Calculated properties

compound & case & method & remark & result \\
\hline
bromine-passivated Si(100)-2×1 surface with one bromine atom on each dimer atom & etch step (*Si)2(*SiBr)SiBr + H2O(g) → (*Si)2SiBr(OH) + *SiHBr (H2O breaking the Si-Si dimer bond), simulation box with 1.18 nm² in-plane area & HSE06-D3(BJ)//r2SCAN+rVV10 & r2SCAN+rVV10 missed its lab check on barriers & activation energy E$_a$ with respect to the adsorbed reactant state 1.79 eV; transition-state energy relative to the separated reactants 1.63 eV; activation energy of the reverse reaction 1.40 eV \\
otherwise clean Si(001)-2×1, with its top two layers of Ge & reaction Cl* + H* → HCl(g) (recombinative desorption) at the two atoms of one dimer (Ge-Cl and Ge-H), 2.36 nm² cell & RPBE//r2SCAN+rVV10 & r2SCAN+rVV10 missed its lab check on barriers & reaction barrier 1.44 eV; reverse activation energy from the adsorbed products 0.17 eV; maximum uphill energy along the full pathway through desorption, from any state to any later one 1.44 eV \\
clean molybdenum (110) surface & reaction PhPO3H2 → C6H6O3P* + H* (by C-H scission; PhPO3H2 = phenylphosphonic acid), 1.12 nm² of surface per supercell & RPBE//r2SCAN+rVV10 & r2SCAN+rVV10 missed its lab check on barriers & reaction barrier from the adsorbed state 0.89 eV; transition-state energy relative to the separated reactants -0.54 eV \\
4H-SiC(000$\bar{1}$) with bilayer steps and an adsorbed H layer & reaction CH3(g) + H* → CH4(g) (abstraction by a radical) at a surface Si atom at a step's edge, slab model with a 2.62 nm² lateral cell & ωB97M-V//r2SCAN+rVV10 with a CCSD(T) cluster correction & r2SCAN+rVV10 missed its lab check on barriers & energy barrier measured from the adsorbed state 0.35 eV; transition-state energy relative to the separated reactants 0.21 eV; reverse activation energy from the adsorbed products 1.12 eV; maximum uphill energy along the full pathway through desorption, from any state to any later one 0.35 eV \\
amorphous TiO$_2$ with 4.1 OH per 100 Å² of surface & reaction SiMe3(NMe2) → SiMe3* + NMe2* (SiMe3(NMe2) = (dimethylamino)trimethylsilane), 1.46 nm² of surface per supercell & HSE06-D3(BJ)//r2SCAN+rVV10 & r2SCAN+rVV10 missed its lab check on barriers; one patch of a glass that a learned potential made & reaction barrier from the adsorbed state 0.92 eV; transition-state energy relative to the separated reactants -0.35 eV \\
amorphous SiO$_2$ with 4.1 OH per 100 Å² of surface & reaction Si(nBu)(OH)3 → C4H11O3Si* + H* (by O-H scission, opening one of the surface's Si-O bonds; Si(nBu)(OH)3 = butyltrihydroxysilane), 1.45 nm² of surface per supercell & HSE06-D3(BJ)//r2SCAN+rVV10 & r2SCAN+rVV10 missed its lab check on barriers; one patch of a glass that a learned potential made; the slab has a lower form & reaction barrier from the adsorbed state 0.96 eV; transition-state energy relative to the separated reactants -0.51 eV \\
amorphous Al2O3 with 7.2 OH per nm² & reaction SiH2Cl2 → SiH2Cl* + Cl*, 1.11 nm² cell & r2SCAN+rVV10 & this method missed its lab check on barriers; includes a surface proton's move; one patch of a glass that a learned potential made; other bonds change too; the slab has a lower form & reaction barrier from the adsorbed state 0.51 eV \\
amorphous Si$_2$N$_2$O functionalized with NH$_2$ at 1.7/nm², OH at 3.4/nm² and NH at 3.4/nm² & reaction C3H9OSi* + H* → C3H10OSi at a full inhibitor layer of (dimethylamino)trimethylsilane (bound by SiMe3(NMe2) + H* → SiC3H9* + C2H7N; 2.5 per nm²), 1.18 nm² of surface per supercell & r2SCAN+rVV10 & this method missed its lab check on layers' densities and losses; from a constrained structure, not a true saddle; its edge-sharing tetrahedra may be unusually reactive; one patch of a glass that a learned potential made; the slab has a lower form & activation energy barrier 3.70 eV \\
amorphous Ta$_2$O$_5$ with 4.7 OH per 100 Å² of surface & reaction C4H10O3P* + H2 → BuPO3H2 + H* at a full inhibitor layer of butylphosphonic acid (bound by BuPO3H2 + OH* → PC4H10O3* + H2O; 4.7 per nm²), 1.27 nm² of surface per supercell & HSE06-D3(BJ)//r2SCAN+rVV10 & r2SCAN+rVV10 missed its lab check on layers' densities and losses; one patch of a glass that a learned potential made; the reference surface relaxed to a lower form; the slab has a lower form & reaction barrier from the adsorbed state 0.86 eV; transition-state energy relative to the separated reactants 0.70 eV; ΔE$_{rxn}$ (separated reactants → adsorbed products) 0.57 eV; ΔE$_{rxn}$ (separated reactants → separated products) 2.51 eV; energy of desorption of the volatile product 1.94 eV \\
bare monoclinic ZrO$_2$($\bar{1}$11) & reaction HfCl3* → HfCl2* + Cl* (further dissociation; following HfCl4 → HfCl3* + Cl*; the grafted Hf is bonded to two O of the surface), slab model with a 1.33 nm² lateral cell & rev-vdW-DF2//r2SCAN+rVV10 & not checked against measurements & reaction barrier 0.73 eV; reverse reaction barrier 0.13 eV \\
NH$_2$/NH-terminated amorphous Si$_3$N$_4$ (4.3 NH$_2$/nm², 4.3 NH/nm²) & reaction N-H* + Si(nBu)(OH)3 → N-Si(nBu)(OH)2* + H2O (Si(nBu)(OH)3 = butyltrihydroxysilane), 1.16 nm² of surface per supercell & ωB97M-V//r2SCAN+rVV10 & r2SCAN+rVV10 missed its lab check on barriers; its edge-sharing tetrahedra may be unusually reactive; one patch of a glass that a learned potential made; the slab has a lower form & reaction barrier from the adsorbed state 1.61 eV; transition-state energy relative to the separated reactants 0.20 eV \\
bare Ru(0001) & reaction W(CO)6 → W(CO)5* + CO* (dissociative adsorption), 1.01 nm² cell & rev-vdW-DF2//r2SCAN+rVV10 & r2SCAN+rVV10 missed its lab check on barriers; a lower path may exist & activation energy from an intermediate 0.28 eV; transition-state energy relative to the separated reactants -3.17 eV; reverse barrier from an intermediate 0.53 eV \\
bare W(110) & reaction [C2H3O2]* + MoO2Cl2 → Cl* + [C2H3O2]MoO2Cl* at a full inhibitor layer of acetic acid (bound by AcOH → C2H3O2* + ½ H2; 7.4 per nm²), 1.48 nm² cell & rev-vdW-DF2//r2SCAN+rVV10 & not checked against measurements; an unconfirmed saddle; the adsorbed precursor is ionized, so this holds only at about one per cell & reaction barrier from the adsorbed state 2.18 eV \\
amorphous HfO$_2$ with 6.7 OH per 100 Å² of surface & reaction Ru(cymene)(chd) → Ru(cymene)* + chd (Ru(cymene)(chd) = (1,3-cyclohexadiene)(p-cymene)ruthenium), 1.19 nm² of surface per supercell & optB88-vdW//r2SCAN+rVV10 & r2SCAN+rVV10 missed its lab check on barriers; a lower path may exist; crowded by its periodic images; one patch of a glass that a learned potential made & reaction barrier from the adsorbed state 3.15 eV; transition-state energy relative to the separated reactants 1.55 eV \\
α-AlF$_3$(01$\bar{1}$2), five-coordinated site & ligand transfer F* + BBr3 → Br* + BFBr2, which hands Br to a top Al atom (originally bonded to 5 F), periodic surface cell, 1.92 nm² in area & HSE06-D3(BJ)//r2SCAN+rVV10 & r2SCAN+rVV10 missed its lab check on barriers; a lower path may exist & energy barrier from the adsorbed state 0.59 eV; transition-state energy relative to the separated reactants -0.51 eV; reverse activation energy from the adsorbed products 0.81 eV \\